Simulation summary

1. Pca2_1 HfO<sub>2</sub> (101) slab in vacuum (12 cation layers), polar direction c, 36 Å² surface cell with 1 F⁻ attached to the positive face and 1 O exchanged for F on the negative face: PBEsol on r²SCAN+rVV10 geometries (remark: not checked against measurements; the bare film is only metastable) E(modified film + released H<sub>2</sub>O) − E(bare film + consumed HF), per pair of charges added to the faces -4.735 eV